Simulation summary

- rhombohedral lanthanum aluminate, antimony-on-aluminum substitution, charge state +2: DFT-r2SCAN (remark: such values missed their lab check, which had only other elements) initial-state La 3d BE shift vs. the perfect crystal (avg. of 8 atoms, 3.4 Å from defect center) 0.25 eV, initial-state Al 2p BE shift vs. the perfect crystal (avg. of 3 atoms, 3.8 Å from defect center) 0.30 eV
- hexagonal La2O3 (space group P-3m1), F on O's site next to Zr on La's site, charge 0, on the O site with 6 La at 2.73 Å: DFT-r2SCAN (remark: such values missed their lab check, which had only other elements) La 3d binding energy shift relative to defect-free bulk in the initial-state approximation (single atom 3.0 Å from the defect centre) 0.14 eV, La 3d binding energy shift from the defect-free crystal in the initial-state approximation, for one atom 3.1 Å from the defect centre (lower value of 2 site types at this distance) -0.07 eV, initial-state chemical shift of the lanthanum 3d binding energy, referenced to the perfect lattice, for the atom with the higher value of 2 distinct kinds lying 3.1 Å from the centre of the defect 0.19 eV, La 3d binding energy shift relative to defect-free bulk in the initial-state approximation (single atom 3.3 Å from the defect centre) 0.05 eV, La 3d binding energy shift from the defect-free crystal in the initial-state approximation, for one atom 4.3 Å from the defect centre (lower value of 2 site types at this distance) -0.16 eV, initial-state chemical shift of the lanthanum 3d binding energy, referenced to the perfect lattice, for the atom with the higher value of 2 distinct kinds lying 4.3 Å from the centre of the defect -0.03 eV